Computed values

According to r2SCAN, Y2CdP2Br2 (R3m) has a V/N of 29 Å³ per atom.
At the PBE level, rhombohedral Co1 Mo1 Ni1 Si3 (R3m) (+1.6% biaxial strain in the (0001) plane, other dimensions held) shows a density of states within about 0.2 eV of the Fermi energy of 0.720 states/eV per atom.